Crystal, Symmetry, Theory, Net magnetic moment [μB per atom]
Mg₂Ca₂GeSi, P4mm, r²SCAN, 0.00
Ba₃Tl₄S₅, P-3m1, r²SCAN+rVV10, 0.00